{"compound": "AgScSe2", "space_group": "P-421m", "system": "neutral silver vacancy (V_Ag), supercell size: 32 atoms, reference: pure elements", "method": "PET-OMat-S (machine-learned potential)", "defect formation enthalpy ΔH_f [eV]": 0.1}
{"compound": "OsCl4", "space_group": "Cmmm", "system": "neutral chlorine vacancy (V_Cl) (1-fold site), supercell size: 30 atoms, chemical potential limit: Os-rich", "method": "r²SCAN+D3(BJ)", "defect formation enthalpy ΔH_f [eV]": 1.6}
{"compound": "Zn4MoZr", "space_group": "F-43m", "system": "neutral zinc-on-zirconium antisite defect (Zn_Zr), supercell size: 24 atoms, reference: pure elements", "method": "LDA", "remark": "doubtful: it includes the strain energy of another functional's geometry", "defect formation enthalpy ΔH_f [eV]": 3.1}
{"compound": "ZnTi10Sb5", "space_group": "C2", "system": "neutral antimony vacancy (V_Sb) (next to 10 Ti), supercell size: 32 atoms, reference: pure elements", "method": "HSE", "remark": "doubtful: it includes the strain energy of another functional's geometry", "defect formation enthalpy ΔH_f [eV]": 4.3}
{"compound": "Ga2Ta4N", "space_group": "Pbam", "system": "neutral nitrogen vacancy (V_N), supercell size: 28 atoms, reference: pure elements", "method": "PET-OMat-S (machine-learned potential)", "defect formation enthalpy ΔH_f [eV]": 3.3}
{"compound": "Ni3Ca2P4", "space_group": "P-4m2", "system": "neutral nickel-on-phosphorus antisite defect (Ni_P) (5-fold site), supercell size: 36 atoms, reference: pure elements", "method": "MACE-MPA-0 (machine-learned potential)", "defect formation enthalpy ΔH_f [eV]": 1.6}
{"compound": "Ta2Hf2Se7Te", "space_group": "Pm", "system": "neutral tantalum interstitial (Ta_i), supercell size: 24 atoms, reference: pure elements", "method": "r²SCAN+rVV10", "remark": "doubtful: it includes the strain energy of another functional's geometry", "defect formation enthalpy ΔH_f [eV]": 0.2}
{"compound": "CdZn2S3", "space_group": "R3m", "system": "neutral S interstitial, 24-atom cell, from the pure elements", "method": "GGA-PBEsol", "defect formation enthalpy ΔH_f [eV]": 1.7}
{"compound": "YBa2B2O6Cl", "space_group": "P21/m", "system": "neutral oxygen vacancy (V_O) (site 3 of 4), supercell size: 48 atoms, reference: pure elements", "method": "r²SCAN+D3(BJ)-ATM", "defect formation enthalpy ΔH_f [eV]": 6.7}
{"compound": "Ga6N2P3As", "space_group": "P3m1", "system": "neutral nitrogen vacancy (V_N) (site 1 of 2), supercell size: 36 atoms, reference: pure elements", "method": "GGA-PBEsol", "defect formation enthalpy ΔH_f [eV]": 1.2}
{"compound": "ZnNi6Mn", "space_group": "P4/mmm", "system": "neutral nickel vacancy (V_Ni) (site 1 of 2), supercell size: 32 atoms, reference: pure elements", "method": "r²SCAN", "defect formation enthalpy ΔH_f [eV]": 1.7}
{"compound": "ordered Ge0.3125Si0.6875", "space_group": "P3m1", "system": "neutral silicon vacancy (V_Si) (site 7 of 11), supercell size: 64 atoms, chemical potential limit: Si-rich", "method": "LDA", "remark": "doubtful: it includes the strain energy of another functional's geometry", "defect formation enthalpy ΔH_f [eV]": 2.9}
{"compound": "Cr2W2CN3", "space_group": "P-6m2", "system": "neutral carbon vacancy (V_C), supercell size: 32 atoms, reference: pure elements", "method": "HSE", "remark": "doubtful: it includes the strain energy of another functional's geometry", "defect formation enthalpy ΔH_f [eV]": 0.1}
{"compound": "CuPd2Ca2", "space_group": "Immm", "system": "neutral calcium vacancy (V_Ca), supercell size: 30 atoms, reference: pure elements", "method": "HSE", "remark": "doubtful: it includes the strain energy of another functional's geometry", "defect formation enthalpy ΔH_f [eV]": 2.4}
{"compound": "La2Zr2GeO9", "space_group": "C2/m", "system": "neutral Zr-on-La antisite (14-fold site), 28-atom cell, from the pure elements", "method": "r²SCAN+rVV10", "defect formation enthalpy ΔH_f [eV]": 3.3}
{"compound": "YGaAl6N8", "space_group": "P-42m", "system": "neutral Al vacancy (site 1 of 3), 32-atom cell, from the pure elements", "method": "HSE", "remark": "doubtful: it includes the strain energy of another functional's geometry", "defect formation enthalpy ΔH_f [eV]": 7.8}